{"compound": "Ba₂Sb₂As", "space_group": "Immm", "method": "r2SCAN+rVV10", "elastic constant C44 [GPa]": 23.7, "elastic constant C55 [GPa]": 27.6, "elastic constant C66 [GPa]": 19.0}
{"compound": "V₃WRu₂", "space_group": "Cmmm", "method": "r2SCAN", "elastic constant C11 [GPa]": 424, "elastic constant C12 [GPa]": 213, "elastic constant C13 [GPa]": 171, "elastic constant C22 [GPa]": 426, "elastic constant C23 [GPa]": 170, "elastic constant C33 [GPa]": 462}
{"compound": "Au(AsF₆)F", "space_group": "P2₁/c", "method": "r2SCAN+rVV10", "elastic constant C46 [GPa]": -2.9}
{"compound": "Mg₂PtAl₃", "space_group": "P6₃/mmc", "method": "r2SCAN", "elastic constant C11 [GPa]": 168, "elastic constant C12 [GPa]": 65.3, "elastic constant C13 [GPa]": 56.3, "elastic constant C33 [GPa]": 234, "elastic constant C44 [GPa]": 59.9}
{"compound": "AcGaF₆", "space_group": "R3̄m", "method": "r2SCAN", "elastic constant C11 [GPa]": 175, "elastic constant C12 [GPa]": 83.0, "elastic constant C13 [GPa]": 64.3, "elastic constant C33 [GPa]": 229, "elastic constant C44 [GPa]": 33.9, "elastic constant C14 [GPa]": -2.8}
{"compound": "Zr₄CoRh₃", "space_group": "Pm", "method": "r2SCAN", "elastic constant C11 [GPa]": 221, "elastic constant C12 [GPa]": 145, "elastic constant C13 [GPa]": 135, "elastic constant C22 [GPa]": 232, "elastic constant C23 [GPa]": 116, "elastic constant C33 [GPa]": 174}
{"compound": "pyrochlore iridate Lu₂Ir₂O₇", "method": "r2SCAN", "elastic constant C11 [GPa]": 362, "elastic constant C12 [GPa]": 157, "elastic constant C44 [GPa]": 93.7}
{"compound": "AgFeP2O7", "space_group": "P21/c", "method": "r2SCAN+U", "elastic constant C44 [GPa]": 65.0, "elastic constant C55 [GPa]": 35.4, "elastic constant C66 [GPa]": 45.9, "elastic constant C15 [GPa]": -5.6, "elastic constant C25 [GPa]": -14.0, "elastic constant C35 [GPa]": 0.2}